Computed values

crystal; symmetry; functional; remark; result; lab value
MoTa deposited on a-Al2O3; -; r²SCAN; "a learned potential made the glass; this method failed a lab check: effective work function on HfO₂"; effective workfunction Φ_eff 3.90 eV; -
Pnma CaTiO3(010) on Pm-3m SrTiO3(100); -; r2SCAN+rVV10 with HSE06 band edges; -; "valence-band edge of CaTiO3 above that of SrTiO3 -0.400 eV; conduction-band edge of CaTiO3 above that of SrTiO3 0.191 eV"; -
Pmmn Ag3Sn(100) deposited on P63mc AlN(10-10); -; r2SCAN+rVV10; -; "closest atomic contact across the interface 2.21 Å; interface dipole Δ 0.320 eV"; -
Fm-3m Na2O(111) deposited on P-3m1 Pr2O3(0001), coincidence cell 3; -; r2SCAN+rVV10; -; "work per unit area to separate the interface into two free surfaces 0.322 J/m²; closest atomic contact across the interface 2.34 Å; interface dipole Δ -0.468 eV"; -
Im-3m W(100) on F-43m ZnTe(100), fit 2; -; r2SCAN+rVV10; this method failed a lab check: work of separation; work per unit area to separate the interface into two free surfaces 2.38 J/m²; -
monoclinic Cd1 Hg4 O16 Pb1 Sn3 Zn3; #3; HSE06; -; computed band gap 1.34 eV; -
LiZnBe5BO8; P-42m; r²SCAN; -; formation energy per atom -2.64 eV atom⁻¹; -
Fm-3m NaF(100) on Fm-3m KBr(100), coincidence cell 2; -; r2SCAN+rVV10 with HSE06 band edges; -; "valence-band edge of NaF above that of KBr -2.41 eV; conduction-band edge of NaF above that of KBr 0.908 eV"; -
R-3m Ba3Nb2O8(01-12) deposited on P4/nmm LaCuOSe(102); -; r2SCAN+rVV10; -; "work per unit area to separate the interface into two free surfaces 0.904 J/m²; closest atomic contact across the interface 2.47 Å; interface dipole Δ -1.03 eV"; -
1L-TiNBr/1L-PtSe2; -; r2SCAN+rVV10 with HSE06 band edges; this method failed a lab check: barrier for holes; valence-band edge of PtSe2 above that of TiNBr 1.10 eV; -
1L-ZrSSe/1L-HfS2; -; r2SCAN+rVV10 with HSE06 band edges; this method failed a lab check: barrier for holes; valence-band edge of HfS2 above that of ZrSSe -0.553 eV; -
Fm-3m Cu(111) deposited on Fm-3m TiC(100), coincidence cell 2; -; r2SCAN+rVV10; -; "work per unit area to separate the interface into two free surfaces 2.53 J/m²; closest atomic contact across the interface 1.99 Å; contact potential difference 0.437 eV"; -
1L-BiTeBr/1L-SiH; -; HSE06 with r2SCAN's spin-orbit shift; -; "computed band gap Eg of SiH 2.91 eV; computed band gap Eg of BiTeBr 1.41 eV"; -
Tl2Cu2ZrTiTe6; C2/m; GGA-PBEsol; -; formation energy per atom -0.49 eV atom⁻¹; -
GaN–Al0.25Ga0.75N heterointerface, pseudomorphic on GaN(10−10); -; HSE06 + spin-orbit coupling; -; "conduction-band edge of Al0.25Ga0.75N above that of GaN 0.243 eV; computed band gap Eg of GaN 3.22 eV; computed band gap Eg of Al0.25Ga0.75N 3.62 eV"; the interface of GaN with Al0.25Ga0.75N: conduction band offset = 0.36 eV (in size)
Pmc21 AlGaN2(100) [wurtzite (11-20)] with a Fm-3m HfC(100) overlayer, coincidence cell 2; -; r2SCAN+rVV10 with HSE06 band edges; this method failed a lab check: a barrier's change between two metals on one substrate; "n-type Schottky barrier height 2.17 eV; p-type Schottky barrier height 2.22 eV"; -